Calculated properties

Crystal	Case	Method	Remark	Difference of the Zr 3d binding energy from that of gaseous ZrF4 (the solid's counted from the Fermi level, and the gas's from the vacuum level) [eV]
TiN(001)–amorphous ZrO2–TiN(001) junction with O added at an areal density of 5.2 nm⁻²	Zr atom (bonded to 7 O at 2.06 to 2.34 Å and 1 N at 2.64 Å; 2.5 Å into the amorphous ZrO2 from the electrode's outer plane) in a stack	PBEsol ΔSCF on r²SCAN geometries	atoms' shifts narrowly missed their lab check; one small model of the interface; the oxide's binding energies are probably too high	-9.28